Formula, Symmetry, Method, ΔH_f [eV atom⁻¹]
Ag1 Ga1 S4 Sn1, #82, r²SCAN+rVV10, -0.54
Cd1 Hf1, #129, r²SCAN+rVV10, -0.11